Simulation summary

[RPBE//rev-vdW-DF2] surface reaction cyclo[CH(SiI)CHCHCHCH](ads) → cyclo[CH(Si)CHCHCHCH](ads) + I(ads) on IrSi(011) (Si termination, b < a < c setting): activation barrier from the adsorbed reactant = 0.35 eV
[RPBE//r2SCAN+rVV10] bulk Rh (space group Fm-3m), etch reaction Rh(s) + 2 HCl(g) + 3 CO(g) → RhCl2(CO)3(g) + H2(g) (remark: only r2SCAN+rVV10 has a lab check's verdict): overall reaction energy per atom removed = -0.87 eV
[scalar-relativistic CCSD(T)] free pair of neutral hydrogen and rubidium atoms, lowest electronic state found, head-on collision, by centre-of-mass energy (remark: not checked against measurements; less sure, as one determinant describes the pair poorly): distance of closest approach (at 30 eV) = 0.763 Å
[PBEsol ΔSCF on r2SCAN+rVV10 geometries] low-cristobalite SiO2 (101) facet terminated by single silanols at 4.9/nm², C atom (in C9H23Al2O2; bonded to H, O and 2 C; one of 2 alike) of the adsorbed product of the step O-SiMe3* + [AlMe2(OiPr)]2 → O-Al2Me3(OiPr)2* + SiMe4 (earlier: SiMe3(NMe2) binds at O-H and loses NMe2 as HNMe2), coverage 0.61 per nm² (remark: its lab check passed, but had no case like this; the product may have lower forms): core-level C 1s binding energy (from the vacuum level of the adsorbate-free surface, calibrated to one measured line) = 292.17 eV
[DFT-LDA] polar orthorhombic (Pca21) ZrO2 with Mg on 3.12% of the cation sites and compensating vacancies on 1.56% of the O sites, (001) film at -2% biaxial strain, one quasi-random Zr31MgO63 cell (remark: not checked against measurements): lattice constant a = 5.099 Å, lattice constant b = 4.914 Å, lattice constant c = 5.115 Å
[r2SCAN meta-GGA] ordered Hf0.5Zr0.5O2 (space group Pc), hydrogen at an interstitial site (H_i), polar orthorhombic phase, Hf and Zr in alternate (001) planes, charge -1, atom: Hf with 1 H at 2.02 Å and 7 O at 2.07 to 2.40 Å, 2.0 Å from the defect: Bader charge of Hf (ground state) = 2.60 e, change in the Bader charge of Hf (from the perfect crystal) = -0.06 e
[r2SCAN meta-GGA] amorphous multicomponent oxide with In, Ga and Zn cations in a mole ratio of 1:1:4, Ga atom (neighbours O at 1.85, 1.86 and 1.88 Å; nearest metal Zn at 2.87 Å; 1.78 Å from the defect) with the most spin in its sphere at an O vacancy (charge +1; the missing O was bonded to 1 In, 1 Ga and 2 Zn; nearest metals Ga at 1.8 Å, Zn at 2.0 Å, In at 2.5 Å, Zn at 2.6 Å and Ga at 3.2 Å) (remark: a learned potential made the glass; this form is never the stable one in HSE06): net s spin on the atom (in its PAW sphere) = 0.077 electrons, net p spin on the atom (in its PAW sphere) = 0.093 electrons, net d spin on the atom (in its PAW sphere) = 0.008 electrons
[r2SCAN meta-GGA] fluorinated α-Al2O3(0001), with 5.1 terminal F and 5.1 bridging F per nm², recoil ejection of AlF from the surface, kick along the outward normal to the group AlF as a whole, which has 2 Al-O and 1 Al-F bonds to the surface and whose Al lies 1.61 Å below the highest atom, 1.37 nm² cell at 0 K: mean Bader charge of the O bonded to it (before the kick) = -1.63 e
[r2SCAN meta-GGA] amorphous multicomponent oxide with In, Ga and Zn cations in a mole ratio of 5:1:6, Ga atom (neighbours O at 1.79, 1.84, 1.85 and 1.90 Å; nearest metal Zn at 2.79 Å), defect-free, quenched sample 2 (remark: not checked against measurements; a learned potential made the glass): initial-state Ga 1s binding-energy shift (relative to its element's mean in the defect-free film) = -0.17 eV
[r2SCAN meta-GGA] wurtzite GaN (space group P63mc), substitutional zinc impurity at the gallium site complexed with hydrogen at an interstitial site (Zn_Ga–H_i), charge 0, C3v symmetry, local vibrational mode: the 3rd highest of 3, mostly of atoms other than the defect's H, in a phonon gap (remark: its lab check passed, but had no case like this): isotope shift of the harmonic wavenumber (D in place of the defect's H) = -10.6 cm-1, harmonic H/D wavenumber ratio (D in place of the defect's H) = 1.021, isotope shift of the harmonic wavenumber (¹⁵N in place of ¹⁴N at an N 1.01 Å from the defect's H) = -12.3 cm-1
[DFT (PBEsol)] clean Si0.5Ge0.5(001)-2×1, band of the bend of SiH bonded to two Cl and Si (the lower in wavenumber of 2 such; one mode per cell) at the reacting site after the step SiH2Cl2(g) → SiHCl2* + H* (at the two atoms of one dimer (bare Si and bare Si)), 2.5 nm² cell (remark: the product may have lower forms): harmonic wavenumber = 705 cm-1
[detailed balance with unit sticking on rev-vdW-DF2] CH2CHNH2 adsorbed on the Al/Ni-terminated NiAl(110) surface (remark: this method missed its lab check on binding energies): log10 of the desorption rate constant in s⁻¹ (200 °C) = 9.4, log10 of the desorption rate constant in s⁻¹ (300 °C) = 10.8, log10 of the desorption rate constant in s⁻¹ (400 °C) = 11.8
[r2SCAN+rVV10] hydrogen-terminated silicon (111) with one hydrogen atom on each outermost silicon atom, surface Si atom (bonded to H and 3 Si; level with the surface's top heavy atom; one of 9 alike): bond length Si-H = 1.50 Å, bond length Si-Si = 2.35 Å
[HSE06 hybrid DFT] wurtzite-structure Al0.83Sc0.17N with 12.5% anion-site occupancy by oxygen and 4.17% charge-compensating metal-site vacancies, stress-free, one quasi-random Al38Sc8N42O6 cell (remark: this method missed its lab check): calculated band gap (counting any defect levels) = 4.47 eV
[r2SCAN meta-GGA] amorphous Ga-Zn oxide (Ga:Zn = 1:5), Zn atom (bonded to 4 O; 3.69 Å from the defect) at interstitial H (charge -1; as a hydroxyl; nearest metals Zn at 2.5 Å, Zn at 2.6 Å, Zn at 2.7 Å, Zn at 3.0 Å and Zn at 3.0 Å) (remark: such values missed their lab check; a learned potential made the glass; it may ionize in a larger cell; metals trap two of the electrons, and in HSE06 such forms are almost never as stable as charge +1): quadrupole coupling C_Q of ⁶⁷Zn = -20.6 MHz, field-gradient asymmetry η = 0.54
[detailed balance with unit sticking on rev-vdW-DF2] CO2 adsorbed on Ni/Si-terminated NiSi(010) (axes b < a < c) (remark: this method missed its lab check on binding energies): log10 of the desorption rate constant in s⁻¹ (200 °C) = 5.3, log10 of the desorption rate constant in s⁻¹ (300 °C) = 7.2, log10 of the desorption rate constant in s⁻¹ (400 °C) = 8.5
[HSE06 hybrid DFT] anatase (TiO2), substitutional iron impurity at the titanium site (Fe_Ti), charge +2, spin 2, about Cs symmetry, nucleus: O with 1 Fe at 1.86 Å and 2 Ti at 1.99 to 2.01 Å, 1.86 Å from the atom with the most spin (remark: a lower, rearranged state exists): isotropic ¹⁷O hyperfine coupling a = -3.10 MHz, axial ¹⁷O hyperfine coupling b (A∥ = a + 2b) = -4.65 MHz, quadrupole coupling eQVzz/h of ¹⁷O = -4.69 MHz, field-gradient asymmetry η = 0.64, net spin on the atom (in its Voronoi cell) = 0.030 electrons, net s spin on the atom (in its PAW sphere) = 0.001 electrons
[transition-state theory on r2SCAN+rVV10] amorphous HfO2, one Ne atom, at one cell's bottleneck, in a ring of 4 Hf and 4 O atoms, centred 1.47 Å from the nearest atom of the undisturbed glass, closest contact Ne to O 2.12 Å (remark: not checked against measurements; a learned potential made the glass; bonds of the glass change; uncertain by an order of magnitude or more; a real film may be far more permeable): log10 of the permeability in mol/(m s Pa) (that cell's, dilute gas, 25 °C) = -63.4, log10 of the permeability in mol/(m s Pa) (that cell's, dilute gas, 200 °C) = -45.2, log10 of the permeability in mol/(m s Pa) (that cell's, dilute gas, 400 °C) = -36.0
[r2SCAN+rVV10 with PBEsol's Born charges and ε∞] CaTiO3 perovskite with 2 N on O sites and 1 oxygen vacancy per 8 f.u., lowest arrangement found, stress-free, space group P1, pseudocubic axes a ≤ b ≤ c, single domain at 0 K and fixed strain (remark: this method missed its lab check; the cell is polar, so this may be a frozen ferroelectric's response; r2SCAN+rVV10 overestimates undoped CaTiO3's permittivity): mean static permittivity = 139, static permittivity along a = 95.7, static permittivity along b = 113, static permittivity along c = 207
[r2SCAN+rVV10//rev-vdW-DF2] SiBr3N(CH3)2* on Si-terminated NbSi2(10-12) (remark: the same calculation in rev-vdW-DF2 missed its lab check): adsorption energy (negative if bound) = -0.80 eV, formation energy (against CH4(g), NH3(g), SiH4(g), HBr(g) and H2(g)) = -1.66 eV
[optB88-vdW//rev-vdW-DF2] CH2NH2(ads) → CHNH2(ads) + H(ads) on Si-terminated NiSi2(111) (remark: not checked against measurements): reaction energy (each species adsorbed separately) = 0.63 eV
[B3LYP-D4/C-PCM] the aqueous oxidation of the Ge-H bond of GeH(GeH3)2-H (a cluster model of germanium) by H2O2, no further explicit waters, etchant at 1 mol/L, one-step oxidation (remark: this method missed its lab check; a closed shell was kept, though an open one is lower; B3LYP-D4 and ωB97M-V disagree, so the saddle may be misplaced; ωB97M-V's barriers for Ge and SiGe are far above those from measured etch rates): Gibbs energy rise at 25 °C (between the two points that set ωB97M-V's barrier) = 109.0 kJ/mol
[HSE06 on r2SCAN geometries] amorphous multicomponent oxide with In, Ga and Zn cations in a mole ratio of 2:1:1, O atom (bonded to 3 In and 1 Ga; 3.50 Å from the defect) at an O vacancy (charge +2; the missing O was bonded to 2 In and 2 Zn; nearest metals Zn at 2.2 Å, Zn at 2.4 Å, In at 2.5 Å, In at 2.7 Å and Ga at 2.9 Å) (remark: such values missed their lab check; a learned potential made the glass; includes a lasting rearrangement of the glass): quadrupole coupling C_Q of ¹⁷O = 2.44 MHz
[HSE06 ΔSCF on r2SCAN geometries] amorphous InGaZnO4 with a low mass density of 5.53 g cm⁻³, Zn atom (neighbours O at 1.89, 1.95, 2.01 and 2.02 Å; nearest metal In at 2.93 Å), defect-free, quenched sample 8 (remark: not checked against measurements; a learned potential made the glass): core-level Zn 2p binding-energy shift (relative to its element's mean in the defect-free film) = -0.39 eV